With BEEF-vdW, we obtain for the (100) phi-AgIn2 surface (10.2 Å thick film) (remark: doubtful: it includes the strain energy of another functional's geometry) a surface energy of 0.65 J m-2.

Calculations on Zn substituting for Al (next to 4 Al, 2 Nb and 6 Ti) in Ti2NbAl3 (space group Cmmm) (1 in 18) with DFT (PBEsol) yield a substitutional energy of 0.41 eV.

With PBEsol+SOC, we obtain for the (110) TiMnAl2 surface (space group P4/mmm, tetragonal) (3.9 Å thick film) (remark: doubtful: it includes the strain energy of another functional's geometry) a surface energy of 1.94 J m-2.

With DFT (LDA), we obtain for the (010) surface of Zr2ZnAl (space group Amm2) (8.4 Å film) (remark: doubtful: it includes the strain energy of another functional's geometry) a surface energy of 1.91 J m-2.